First-principles data

We ran r2SCAN+rVV10 on w-ZnO:Ca with Ca at 25% of cation sites ((0001) film, in-plane biaxial strain -2%, a single quasi-random Zn36Ca12O48 configuration) and found that its effective coordination number of Zn is 4.0, its mean bond length of Zn is 1.968 Å, its effective coordination number of Ca is 4.0, its mean bond length of Ca is 2.206 Å, its effective coordination number of O is 3.7 and its mean bond length of O is 2.001 Å.